Computed values

Q: What does ωB97X-D3(BJ) give for gaseous AuCl(PF3)⁺ (doublet, cation of: chloro(trifluorophosphine)gold)?
A: The distance between Au and Cl is 2.294 Å, the distance between Au and P is 2.265 Å and the ∠Cl–Au–P is 178 degrees.